[PET-OMat-S (machine-learned potential)] L10 VIr (P4/mmm), +1.5% biaxial strain in the (001) plane: E_strained − E_unstrained = 7.281 meV per atom, average in-plane stress (tensile positive) = 5.717 GPa
[DFT (PBEsol)] Cd4 Mg3 Se1 Te6 (Cm), ε_biax = -1% in the (001) plane: E_strained − E_unstrained = 1.107 meV per atom, average in-plane stress (tensile positive) = -0.496 GPa
[PBE+D3(BJ)] ordered W0.5Mo0.5S1.75Te0.25 (P3m1), +2.25% equibiaxial strain in (0001), other strain components zero: E_strained − E_unstrained = 14.74 meV per atom, average in-plane stress (tensile positive) = 5.733 GPa
[DFT (PBEsol)] Cu1 Hf1 Na1 Se3 (Pnma), uniaxial strain ∥ [001]: +2.4%: E_strained − E_unstrained = 3.254 meV per atom, σ (uniaxial, tension positive) = 2.035 GPa